First-principles data

Crystal	System	Method	Remark	net GPC (Ru, 300 °C) [atoms/nm²]	net GPC (Ru, 400 °C) [atoms/nm²]
Ru thermal ALD on Ru(0001) with RuH2(PF3)4 as the precursor and (CH3)2NNH2 as the co-reactant	doses: 10 Pa for 2 s then 100 Pa for 10 s, with 5 s purges	a mean-field microkinetic model on RPBE//rev-vdW-DF2 (worse than guessing on published processes)	this model missed its lab check; no growth of Ru; that may be false, as this functional puts deposition too far uphill	0.00	0.00